Calculated properties

Within harmonic transition-state theory on rev-vdW-DF2, the decomposition of surface-bound CH2CCH to surface-bound CHCCH and hydrogen adatom on Mo(321) (remark: this method missed its lab check on barriers) is found to have a log10 of the forward rate constant in s⁻¹ (200 °C) of 8.3, a log10 of the forward rate constant in s⁻¹ (300 °C) of 9.2, a log10 of the forward rate constant in s⁻¹ (400 °C) of 9.8 and a log10 of the backward rate constant in s⁻¹ (300 °C, per site at unit coverages) of 4.6.

Within harmonic transition-state theory on RPBE//rev-vdW-DF2, cyclo[C(C(C)(CH3))CCHC(CH3)(O)CHCH]* + O* → cyclo[C(C(C)(CH2))CCHC(CH3)(O)CHCH]* + OH* on Ru(10-11) is found to have a log10 of the forward rate constant in s⁻¹ (200 °C, per site at unit coverages) of -2.8, a log10 of the forward rate constant in s⁻¹ (300 °C, per site at unit coverages) of -0.1, a log10 of the forward rate constant in s⁻¹ (400 °C, per site at unit coverages) of 1.8 and a log10 of the backward rate constant in s⁻¹ (300 °C, per site at unit coverages) of 5.1.